| crystal | system | theory | remark | result |
|---|---|---|---|---|
| slab model of the monoclinic Hf0.5Zr0.5O2 (-111) surface (P21/c, free-standing, 4 cation layers) | Hf and Zr alternating from plane to plane, clean and uncapped | r²SCAN+rVV10 | not checked against measurements | surface stress component parallel to the 6.73 Å lattice vector (positive = tensile) 3.79 N/m; diagonal component of the surface stress tensor perpendicular to the 6.73 Å lattice vector (tension taken as positive) 2.30 N/m; magnitude of the shear component of the surface stress along the 6.73 Å axis 0.12 N/m |
| B_i in amorphous TiN | relaxation started from the biggest holes in the network, averaged over sites | PBEsol on r²SCAN geometries | not checked against measurements; a learned potential made the glass | solution energy relative to bulk B 0.27 eV |
| low-density non-crystalline InGaZnO4 (mass density 4.75 g/cm³) | Ga atom (neighbours O at 1.83, 1.86 and 1.89 Å; H at 1.54 Å; nearest metal Ga at 3.06 Å; 1.54 Å from the defect) at interstitial H (charge -1; as H on metal; nearest metals Ga at 1.5 Å and In at 3.3 Å) | DFT-r2SCAN | not checked against measurements; a learned potential made the glass; usually not the lowest form at this charge; without the cell's charged background, about 0.2 eV higher per unit of positive charge; with the core hole its sign may differ | ΔE_B(Ga 1s, initial state) with respect to the pristine-film Ga average -0.21 eV; initial-state Ga 1s core-level shift (CLS) from the same atom's binding energy in the pristine structure -0.45 eV |
| Cl/Si(110) | band of the Si-Cl stretch of Cl bonded to Si (one mode per cell) at the reacting site before the step H(g) + Cl* → HCl(g) (at a surface Si atom), cell area 1.3 nm² | rev-vdW-DF2 | not checked against measurements | out-of-plane IR intensity per cell 6.1 km/mol |